Calculated properties

When the ligand transfer F* + AlCl(CH3)2 → Cl* + AlF(CH3)2, which hands Cl to a top Ga atom (originally bonded to 3 F and 2 O) on fluorinated β-Ga2O3(010) with 11.6 F/nm² (1.37 nm² cell) is calculated with r²SCAN+rVV10 (remark: the ligand ends on another atom; the surface is metastable, as it has a lower form), the Cl-Ga distance in the product between the atoms that were meant to bond is 3.58 Å.

When a free-standing (11-20) film of 8 cation layers cut from wurtzite (P63mc) ZnO (bare) is calculated with r²SCAN+rVV10 (remark: not checked against measurements), the mean d(M–O_3c) at the surface is 1.89 Å and the ⟨q_Bader⟩ of surface O_3c is -1.21 e.

We ran DFT-r2SCAN on the Σ49 (9-14)[11-2] symmetric tilt grain boundary in fcc Rh (remark: this method missed its lab check) and found that its interfacial energy of the grain boundary is 1.633 J/m^2 and its areal excess volume is 0.36 Å.

We ran DFT-r2SCAN on an O atom (bonded to 1 In and 3 Zn; 3.91 Å from the defect) at interstitial H (charge -1; as a hydroxyl; nearest metals Zn at 2.3 Å, Zn at 2.3 Å, In at 2.5 Å, Zn at 2.6 Å and Zn at 2.6 Å) in In-Zn-O in the amorphous phase (In:Zn at. ratio 1:5) (remark: not checked against measurements; a learned potential made the glass; it may ionize in a larger cell; metals trap two of the electrons, and in HSE06 such forms are almost never as stable as charge +1; includes a lasting rearrangement of the glass; without the cell's charged background, about 0.2 eV higher per unit of positive charge; with the core hole its sign may differ) and found that its initial-state oxygen 1s core-electron binding energy minus its mean value in the film without defects is -0.34 eV and its change in the atom's initial-state O 1s binding energy on introducing the defect is 0.05 eV.

When one Au atom on free-standing monolayer 1H-MoS2 with one S vacancy in the upper face, at 2% biaxial tension (where it lands from below) is calculated with r²SCAN+rVV10 (remark: this method missed its lab check), the height above the mid-plane of the sheet is -3.68 Å.

We ran r²SCAN+rVV10 on polar orthorhombic (space group No. 29) ZrO2 co-substituted with Al (3.12% of cation sites) and Ga (3.12% of cation sites) plus compensating O-site vacancies (1.56% of O sites) (stress-free, one quasi-random Zr30AlGaO63 cell) and found that its ρ is 5.920 g cm⁻³ and its effective polar phonon frequency ω_eff is 278 cm⁻¹.

When SiHCl3(ads) on (Ni,Si)-terminated NiSi(111) (Si precoverage = 2.6 atoms/nm²) (1.16 nm² cell) is calculated with optB88-vdW//rev-vdW-DF2 (remark: the same calculation in rev-vdW-DF2 missed its lab check on clean surfaces), the surface binding energy of the adsorbate, Eb (negative if bound) is -0.52 eV and the weakening of adsorption relative to the clean surface (positive if weaker) is -0.03 eV.

When the reaction SiCl4* → SiCl3* + Cl* on Si-terminated NiSi2(111) is calculated with rev-vdW-DF2 (remark: not checked against measurements), the energy of reaction with all species adsorbed separately is -1.06 eV.

We ran rev-vdW-DF2//r²SCAN+rVV10 on (cyclopentadienyl)tris(dimethylamido)hafnium adsorbed on a full inhibitor layer of butylamine (bound by BuNH2 + OH* → C4H10N* + H2O; 4.2 per nm²) on OH-terminated amorphous HfO2 (6.7 OH nm⁻²) (1.19 nm² cell) (remark: not checked against measurements; one patch of a glass that a learned potential made) and found that its ΔE_ads for the molecularly adsorbed state (negative = stable) is -0.75 eV.

We ran RPBE//r²SCAN+rVV10 on the reaction Si* + 2 B(CH3)3(g) → [2 B in Si's place, with 2 CH3 adsorbed]* + Si(CH3)4(g) at a top Si atom (originally bonded to 4 O) on amorphous SiO2 with 1.4 free OH per nm² (1.45 nm² cell) (remark: not checked against measurements; a state may be metastable; one patch of a glass that a learned potential made; the site is in a strained three-membered ring; the surface is metastable, as it has a lower form) and found that its conversion reaction energy is -1.45 eV.

We ran ωB97M-V//ωB97X-D3(BJ) on the gas-phase dissociative ionization e⁻ + InH3(NH3) → InH3 + NH3⁺ + 2 e⁻ (remark: not checked against measurements) and found that its thermodynamic energy threshold E_thr at 0 K is 10.83 eV.

When the elementary step Si3H8* → SiH3SiH2SiH2* + H* on the Si-terminated (011) surface of MnP-type RhSi (axes b < a < c) is calculated with RPBE//rev-vdW-DF2 (remark: it probably has a faster way to split; no saddle, as the path falls straight to the products; the reactant is unbound in this method, so this means little), the maximum energy along the proposed reaction path, relative to the adsorbed reactant is 0.07 eV.

We ran DFT-r2SCAN on W on Zr's site in Zr in P63/mmc and found that its W magnetic moment is 0.0 μB, its relaxation volume is -10.4 Å^3 and its minimum W-Zr distance is 3.03 Å.

We ran detailed balance with unit sticking on r²SCAN+rVV10//rev-vdW-DF2 on CH3NH2 adsorbed on Co/Si-terminated CoSi(100) (remark: the same calculation in rev-vdW-DF2 missed its lab check on binding energies; the slab's lower magnetic state isn't used) and found that its lg(k_des/s⁻¹) at T = 200 °C is 0.7, its lg(k_des/s⁻¹) at T = 300 °C is 3.5 and its lg(k_des/s⁻¹) at T = 400 °C is 5.4.

When the 13 O atoms (those within 4 Å of the defect) at an O vacancy holding one H (charge +1; as H on metal; the missing O was bonded to 1 In, 1 Ga and 2 Zn; nearest metals Ga at 1.8 Å, Zn at 1.9 Å, In at 2.4 Å, Zn at 2.6 Å and Ga at 3.6 Å) in amorphous In-Ga-Zn-O (In:Ga:Zn = 1:3:2) is calculated with DFT-r2SCAN (remark: not checked against measurements; a learned potential made the glass; without the cell's charged background, about 0.2 eV higher per unit of positive charge), the initial-state contribution to the mean oxygen 1s binding-energy shift from the same atoms in the absence of the defect is -0.03 eV.

We ran DFT-r2SCAN on polar orthorhombic (Pca21) Hf0.5Zr0.5O2 with In on 18.8% of the cation sites and compensating vacancies on 4.69% of the O sites (stress-free, one quasi-random Hf13Zr13In6O61 cell, single domain, axis 1 the long one and 3 along the polarization as counted from fluorite) (remark: not checked against measurements; the polar phase is strongly distorted; a more distorted form of the stress-free polar phase is lower) and found that its C44 is 63 GPa, its C55 is 55 GPa and its C66 is 79 GPa.